Calculated properties

According to rev-vdW-DF2, CH$_3$C(O)CHC(CH$_2$)O on Rh(211) has a shortest bond from adsorbate C to surface Rh of 2.14 Å, a shortest bond from adsorbate O to surface Rh of 2.03 Å, a longest C-C bond length within the adsorbate of 1.50 Å and a longest C-O bond length within the adsorbate of 1.33 Å.

At the transition-state theory on r²SCAN+rVV10 level, the reaction O-H* + HfCl4 → O-HfCl3* + HCl at a full inhibitor layer of butylphosphonic acid (bound by BuPO3H2 + OH* → PC4H10O3* + H2O; 3.4 per nm²) on amorphous TiO$_2$ film surface with an areal OH density of 4.1/nm² (1.46 nm² surface unit cell, gas-phase pressure of 10 Pa) (remark: not checked against measurements; a surface atom is drawn up, over an unknown barrier; from a constrained structure, not a true saddle; one patch of a glass that a learned potential made; other bonds change too; with estimated vibrations) shows a log10 of the net rate per site in s⁻¹, ignoring competing reactions (150 °C) of -26.0, a log10 of the net rate per site in s⁻¹, ignoring competing reactions (250 °C) of -18.6 and a log10 of the net rate per site in s⁻¹, ignoring competing reactions (350 °C) of -13.8.

According to a collision-limit estimate on ωB97M(2)//PBE0-D3(BJ), the gas-phase reaction AlBr3(py) → AlBr3 + pyridine (py: pyridine) (remark: not checked against measurements) has a log10 of an upper bound on the high-pressure rate constant in s⁻¹ (200 °C) of -0.2, a log10 of an upper bound on the high-pressure rate constant in s⁻¹ (300 °C) of 3.1 and a log10 of an upper bound on the high-pressure rate constant in s⁻¹ (400 °C) of 5.3.

At the r²SCAN on r²SCAN+rVV10 geometries level, a C atom (in C9H15Pt; bonded to 3 H and Pt; one of 3 alike) of the adsorbed product of the step Pt(MeCp)Me3 → C9H15Pt* + H* (Pt(MeCp)Me3 dissociates at a C-H bond of the ring's methyl) on (2×2)-O/Ru(0001) (0.25 ML, hcp hollow) (surface coverage 0.99 nm⁻²) (remark: the product may have lower forms) shows a Bader charge of C (ground state) of -0.06 e and a range of the initial-state C 1s shifts over the like atoms (highest less lowest) of 0.29 eV.

At the ωB97M-V/SMD//B3LYP-D4 with 12 explicit outer waters level, the reaction [Pb(H$_2$O)$_6$]²⁺ + H$_2$PO$_4$⁻ ⇌ [Pb(H$_2$PO$_4$)(H$_2$O)$_4$]⁺ + 2 H$_2$O in aqueous solution (ligand, in any protonation state: phosphate) (remark: this method missed its lab check; the method's mean absolute error on like measurements is 1.8 log units) shows a log10 of the binding constant at 25 °C of 1.9 and a standard Gibbs energy of reaction at 25 °C of -11.1 kJ/mol.

At the LAK + Landauer transport level, N at the Σ13 (510) symmetric tilt boundary with a [001] tilt axis in bcc molybdenum (interstitial site, solute coverage 1.32 atoms/nm²) (remark: the same calculation in r2SCAN missed its lab check on pure metals' clean boundaries; may not be converged) shows a specific resistance added to the clean boundary's of 0.069 fΩ m², a specific resistance of 0.694 fΩ m², a mean electron reflection probability of 45.3 % and a Landauer conductance per area of 0.6522 ×10¹⁵ S/m².

At the PBEsol on HSE06 geometries level, a N$_\text{i}$ center in zinc-blende gallium(III) arsenide (charge 0, spin 1/2, about C2v symmetry, nucleus: Ga with 4 As at 2.46 to 2.49 Å, 6.28 Å from the atom with the most spin, mean of 2 alike) (remark: the isotropic part lacks core polarization) shows an isotropic ⁶⁹Ga hyperfine coupling a of 34.0 MHz and an axial ⁶⁹Ga hyperfine coupling b (A∥ = a + 2b) of 2.35 MHz.

According to rev-vdW-DF2, an adatom of O on free-standing monolayer WSe2 (2H) under 2% biaxial tension has a most stable charge with Fermi level in mid gap of 0.00 e.